Simulation summary

monoclinic HfSn2S5Se (Cm, no. 8); PET-MAD-S 1.6+D3(BJ) (machine-learned potential); E_f: -0.98 eV atom⁻¹